Computed values

[r²SCAN] wurtzite GaN (P63mc), Si on Ga's site next to interstitial H, net spin 1 μB at charge +1 and 0 μB at charge 0 (remark: one charge is never the lowest (negative U); the pair isn't bound at some charges; such values missed their lab check): Franck–Condon relaxation energy in charge state +1 after a vertical transition from charge state 0 = 0.92 eV, Huang–Rhys S of the final charge state +1 after a vertical transition at the geometry of charge state 0 = 19, ħω_eff, charge state q = +1, along the +1/0 configuration coordinate = 45 meV, Franck–Condon relaxation energy in charge state 0 after a vertical transition from charge state +1 = 1.15 eV, Huang–Rhys S of the final charge state 0 after a vertical transition at the geometry of charge state +1 = 18, ħω_eff, charge state q = 0, along the +1/0 configuration coordinate = 61 meV
[LAK with a full core hole on r²SCAN geometries] amorphous indium gallium zinc oxide with an atomic ratio of In:Ga:Zn = 2:1:3, O atom (of a hydroxyl; neighbours Ga at 2.00 Å (which has 5 O), Zn at 2.04 Å (4 O), In at 2.35 Å (6 O); H at 0.974 Å; 0.97 Å from the defect) at interstitial H (charge +1; as a hydroxyl; nearest metals Ga at 2.4 Å, In at 2.5 Å, Zn at 2.6 Å, Zn at 2.7 Å and In at 3.2 Å), spectrum broadened by 1 eV, photon energies calibrated using the experimental ZnO peak (remark: such values missed their lab check; a learned potential made the glass; includes a lasting rearrangement of the glass): O K-edge XANES onset energy at σ = 0.25 Mb = 533.52 eV, normalized first moment of the O K-edge XAS spectrum over 528–548 eV = 539.62 eV, oxygen K-edge absorption peak energy (1st of 3 peaks) = 535.8 eV, absorption peak position E_peak at the O K edge (peak 2 of 3) = 539.2 eV, O K-edge absorption peak energy (3rd of 3 peaks) = 541.2 eV
[B3LYP-D4/C-PCM] TS-2 of aqueous NH2O⁻ attack cleaving the Si–Si bond in Si(SiH3)2F-SiH3, a silicon cluster model, 3 further explicit waters, etchant at 1 mol/L, associative path; at this point: Si-O forms: silicon–silicon separation along the bond to the leaving group = 2.418 angstrom, imaginary frequency magnitude = 43 1/cm, internuclear distance of the nascent Si–O bond = 2.252 angstrom, ∠(incoming group···central atom–leaving group) = 85 °
[BEEF-vdW on rev-vdW-DF2 geometries] (111) face of bare palladium, ordered monolayer of the phosphonic acid C18H39O3P (R-PO(OH)2 → RPO3H* + ½ H2, R = octadecyl), 3.81 × 10¹⁴ molecules/cm², 1 per cell (remark: not checked against measurements; r2SCAN+rVV10's magnetism here may be an artefact): ΔE_rxn per molecule (vs uncoated surface + gas, negative if favourable) = -1.58 eV, work function of the bare surface = 5.46 eV